Computed values

[DFT-r2SCAN] LiSr4Si4N8F [P4nc], at 300 K: frequency below which heat is carried in 100 nm grains (50%) = 82 cm-1, frequency below which heat is carried in 100 nm grains (90%) = 413 cm-1
[r2SCAN+rVV10] Bi2MnS4 [Fd-3m], at 300 K: frequency below which heat is carried in 100 nm grains (50%) = 42 cm-1, frequency below which heat is carried in 100 nm grains (90%) = 89 cm-1
[DFT-r2SCAN] CuGeF₆ [P1̄], 600 K: frequency below which heat is carried in 100 nm grains (50%) = 74 cm-1, frequency below which heat is carried in 100 nm grains (90%) = 393 cm-1
[r2SCAN+rVV10] BaThBr₆ [Pmma], 300 K: frequency below which heat is carried in 100 nm grains (50%) = 30 cm-1, frequency below which heat is carried in 100 nm grains (90%) = 100 cm-1
[r2SCAN+U+rVV10] AgCoF6 [P-1], at 300 K: frequency below which heat is carried in 100 nm grains (50%) = 61 cm-1, frequency below which heat is carried in 100 nm grains (90%) = 176 cm-1
[DFT-r2SCAN] Hg2Mo2O7 [P-1], at 300 K: frequency below which heat is carried in 100 nm grains (50%) = 58 cm-1, frequency below which heat is carried in 100 nm grains (90%) = 606 cm-1
[DFT-r2SCAN] NaP₄N₇ [C2/c], 600 K: frequency below which heat is carried in 100 nm grains (50%) = 134 cm-1, frequency below which heat is carried in 100 nm grains (90%) = 507 cm-1
[DFT-r2SCAN] ZnBeS2 [Pna21], at 600 K: frequency below which heat is carried in 100 nm grains (50%) = 70 cm-1, frequency below which heat is carried in 100 nm grains (90%) = 141 cm-1
[DFT-r2SCAN] Li₄Ca(BO₃)₂ [Pnnm], 300 K: frequency below which heat is carried in 100 nm grains (50%) = 90 cm-1, frequency below which heat is carried in 100 nm grains (90%) = 238 cm-1
[DFT-r2SCAN] Na₄Li₅(BO₃)₃ [C2/c], 300 K: frequency below which heat is carried in 100 nm grains (50%) = 66 cm-1, frequency below which heat is carried in 100 nm grains (90%) = 222 cm-1
[DFT-r2SCAN] Al4C2SeS [I-4], at 300 K: frequency below which heat is carried in 100 nm grains (50%) = 122 cm-1, frequency below which heat is carried in 100 nm grains (90%) = 275 cm-1
[DFT-r2SCAN] Sr₂ZnS₃ [Pnma], 600 K: frequency below which heat is carried in 100 nm grains (50%) = 53 cm-1, frequency below which heat is carried in 100 nm grains (90%) = 135 cm-1
[DFT-r2SCAN] Ca2RhHfO6 [P21/c], at 300 K: frequency below which heat is carried in 100 nm grains (50%) = 80 cm-1, frequency below which heat is carried in 100 nm grains (90%) = 225 cm-1
[DFT-r2SCAN] LiAlSi [F4̄3m], 300 K: frequency below which heat is carried in 100 nm grains (50%) = 164 cm-1, frequency below which heat is carried in 100 nm grains (90%) = 271 cm-1
[DFT-r2SCAN] Gd2Si2O7 [P21/c], at 600 K: frequency below which heat is carried in 100 nm grains (50%) = 69 cm-1, frequency below which heat is carried in 100 nm grains (90%) = 445 cm-1
[r2SCAN+rVV10] Cu2GaAlTe4 [I-4], at 300 K: frequency below which heat is carried in 100 nm grains (50%) = 49 cm-1, frequency below which heat is carried in 100 nm grains (90%) = 98 cm-1
[DFT-r2SCAN] Ba₂ScRuO₆ [Fm3̄m], 300 K: frequency below which heat is carried in 100 nm grains (50%) = 101 cm-1, frequency below which heat is carried in 100 nm grains (90%) = 302 cm-1
[DFT-r2SCAN] Na2CaP4O12 [P4/nbm], at 300 K: frequency below which heat is carried in 100 nm grains (50%) = 105 cm-1, frequency below which heat is carried in 100 nm grains (90%) = 468 cm-1
[r2SCAN+U] 8H-BaMnO3 [P63/mmc], at 600 K: frequency below which heat is carried in 100 nm grains (50%) = 84 cm-1, frequency below which heat is carried in 100 nm grains (90%) = 375 cm-1
[r2SCAN+rVV10] Mn₂TeS₆ [C2/m], 300 K: frequency below which heat is carried in 100 nm grains (50%) = 77 cm-1, frequency below which heat is carried in 100 nm grains (90%) = 164 cm-1
[DFT-r2SCAN] Sc₂O₂Se [P6₃/mmc], 600 K: frequency below which heat is carried in 100 nm grains (50%) = 125 cm-1, frequency below which heat is carried in 100 nm grains (90%) = 260 cm-1
[r2SCAN+rVV10] Sr₃Ga₂Sb₄ [C2/c], 600 K: frequency below which heat is carried in 100 nm grains (50%) = 34 cm-1, frequency below which heat is carried in 100 nm grains (90%) = 100 cm-1
[DFT-r2SCAN] Sr4Al6O12Se [I-43m], at 300 K: frequency below which heat is carried in 100 nm grains (50%) = 125 cm-1, frequency below which heat is carried in 100 nm grains (90%) = 502 cm-1
[r2SCAN+U] Ca₃NiMnO₆ [R3̄c], 300 K: frequency below which heat is carried in 100 nm grains (50%) = 99 cm-1, frequency below which heat is carried in 100 nm grains (90%) = 271 cm-1